compound & system & theory & shortest Ir-Ir bond length at the adsorbate/surface interface [Å] & r(Ir–F) within the adsorbate [Å] \\
\hline
IrF on the (111) surface of iridium precovered with 3.9 nitrogen atoms per nm² & 1.03 nm² cell & rev-vdW-DF2 & 2.47 & 1.87 \\